Calculated properties

compound & case & method & remark & a$_{iso}$(²⁷Al) [MHz] & ²⁷Al dipolar hyperfine coupling b (A$_{∥}$ = a$_{iso}$ + 2b) [MHz] \\
\hline
2H-aluminum nitride & beryllium-hafnium pair (BeAl–HfAl), charge -1, spin 1/2, about C1 symmetry, nucleus: Al with 4 N at 1.87 to 1.90 Å, 5.41 Å from the atom with the most spin & r2SCAN on HSE06 geometries & the isotropic part lacks core polarization & 22.9 & 1.01 \\